Calculated properties

When CaLaCo2Ru2 (Imm2) is calculated with PBEsol, the density is 8.33 g/cm³, the energy above competing phases is 105 meV/atom and the states at Fermi level is 1.06 per eV per atom.
We ran r2SCAN on Ca7Ni20H23 (Cmmm) and found that its density is 5.42 g/cm³, its energy above competing phases is 27 meV/atom, its cohesive energy is 3.57 eV/atom and its states at Fermi level is 0.38 per eV per atom.